formula & case & theory & remark & ionization energy of occupied level 2, counted from the highest, degenerate levels grouped [eV] & ionization energy of occupied level 3, counted from the highest, degenerate levels grouped [eV] & ionization energy of occupied level 4, counted from the highest, degenerate levels grouped [eV] & ionization energy of occupied level 5, counted from the highest, degenerate levels grouped [eV] & ionization energy of occupied level 6, counted from the highest, degenerate levels grouped [eV] & ionization energy of occupied level 7, counted from the highest, degenerate levels grouped [eV] \\
\hline
gaseous GaCl2(hmds) & name: (bis(trimethylsilyl)amido)dichlorogallium & G0W0@ωB97X-D3(BJ)//ωB97X-D3(BJ) & not checked against measurements & 10.7 & 11.1 & 11.6 & 11.8 & 11.8 & 12.1 \\
gaseous InHFCl & name: chlorofluorohydridoindium & G0W0@ωB97X-D3(BJ)//ωB97X-D3(BJ) & not checked against measurements & 12.0 & 12.4 & 13.5 & 13.7 & 13.9 & 15.8 \\
gaseous ZnMe(nPr) & name: methyl(propyl)zinc & G0W0@ωB97X-D3(BJ)//ωB97X-D3(BJ) & not checked against measurements & 11.0 & 11.9 & 11.9 & 12.8 & 13.4 & 13.7 \\
gaseous GaMe2(OSiMe3) & name: dimethyl(trimethylsiloxo)gallium & G0W0@ωB97X-D3(BJ)//ωB97X-D3(BJ) & not checked against measurements & 10.1 & 10.4 & 11.7 & 11.8 & 12.1 & 13.4 \\
gaseous AlCl2(NH2) & name: amidodichloroaluminium & G0W0@ωB97X-D3(BJ)//ωB97X-D3(BJ) & not checked against measurements & 12.0 & 12.2 & 12.5 & 12.7 & 13.5 & 14.1 \\
gaseous ZnH(NH2) & name: amidohydridozinc & G0W0@ωB97X-D3(BJ)//ωB97X-D3(BJ) & not checked against measurements & 11.5 & 13.0 & 15.6 & 17.2 & 17.4 & 25.7 \\
gaseous MgCp(NHtBu) & name: (tert-butylamido)(cyclopentadienyl)magnesium & G0W0@ωB97X-D3(BJ)//ωB97X-D3(BJ) & not checked against measurements & 8.9 & 10.5 & 11.7 & 12.7 & 12.9 & 13.1 \\